First-principles data

We ran r2SCAN+rVV10 on Mg3HgSe4 in #215 and found that its volumetric mass density is 4.58 g cm⁻³, its decomposition energy ΔEd (compound minus competing phases) is 31 meV per atom and its atomization energy per atom is 3.26 eV/atom. When RbAsP2O7 in #5 is calculated with DFT-r2SCAN, the volumetric mass density is 3.08 g cm⁻³, the decomposition energy ΔEd (compound minus competing phases) is 49 meV per atom and the atomization energy per atom is 4.84 eV/atom. We ran DFT-HSE06 on MgGa2O4 in #62 (carriers: electrons) and found that its smallest HSE06 direct gap between the first and second conduction bands near the band edge is 2.12 eV and its minimum vertical separation between the two lowest conduction bands near the CBM (HSE06, up to 5 eV) is 2.12 eV. We ran DFT-r2SCAN on the (100) surface of MgPd4Al3 in I4/mmm and found that its surface energy is 1.3 J/m2. We ran DFT-r2SCAN on the Fe2CoNi (331) surface in #225 and found that its surface energy is 2.4 J/m2. We ran DFT-r2SCAN on YBiV2O8 in I-4 and found that its volumetric mass density is 5.96 g cm⁻³ and its atomization energy per atom is 5.90 eV/atom. We ran r2SCAN with the gap of HSE06, with independent particles on Tl2CuBrCl2 in #65 and found that its extinction coefficient k of the film at 193 nm is 1.24 and its Re(ñ) of the film at 193 nm is 2.08. When CuPtO2 in Pmna (temperature: 300) is calculated with Boltzmann equation in r2SCAN+U, the mean relative phonon linewidth at 300 K (BTE, r2SCAN+U) is 0.57 % and the κC/(κP + κC) at T = 300 K (r2SCAN+U phonon BTE) is 0.20 %. When BiSb3O6 in #4 is calculated with r2SCAN+rVV10 with the gap of HSE06, with independent particles, the extinction coefficient k of the film at 193 nm is 1.31 and the Re(ñ) of the film at 193 nm is 2.36. We ran DFT-HSE06 on CsRbBi2 in #14 (temperature: 300) and found that its lattice thermal conductivity along the c axis at 300 K (BTE, HSE06) is 0.22 W/mK. We ran r2SCAN+rVV10 on Ir4Sb9As3 in #146 and found that its shear modulus G is 74 GPa and its Young's modulus is 184 GPa. When La8Ga2Ti2O19 in #6 is calculated with DFT-HSE06, the volume per atom is 16 A^3/atom. We ran DFT-r2SCAN on LiPd2Cu2 in #166 and found that its electrical resistivity due to phonon scattering at 300 K in the direction of highest conductivity, calculated with r²SCAN is 4.05 μΩ cm. When Ir4Si3Sb in #36 is calculated with a learned potential, on a structure that the potential relaxed and DFT didn't, the V_MLIP (MLIP-relaxed geometry, not DFT-relaxed) is 15.17 A^3/atom, the ΔEf with both energy and relaxation from an ML potential instead of DFT is -0.553 eV/atom and the ML-potential decomposition energy (negative if stable, structure relaxed by the potential and not by DFT) is 48 meV per atom. We ran r2SCAN+rVV10 on MgZnSe4 in #14 and found that its volumetric mass density is 5.24 g cm⁻³, its decomposition energy ΔEd (compound minus competing phases) is 57 meV per atom and its atomization energy per atom is 3.11 eV/atom. When LiAlC in Pnma is calculated with QSGW with the vertex, the vertex-corrected QSGW band gap is 2.20 eV and the minimum direct band gap from QSGW with vertex corrections is 2.20 eV.